We ran ωB97M-V//ωB97X-D3(BJ) on the gas-phase reaction Mo(N(CH3)2)4 + cyclo[OSiH2OSiH2] → Mo(OSiH2OSiH2N(CH3)2)(N(CH3)2)3 (second reactant: a molecular model of a siloxane ring of two Si; surface modeled: silica) and found that its Eckart tunneling factor at the highest transition state (100 °C) is 1, its Eckart tunneling factor at the highest transition state (200 °C) is 1, its Eckart tunneling factor at the highest transition state (300 °C) is 1 and its Eckart tunneling factor at the highest transition state (400 °C) is 1.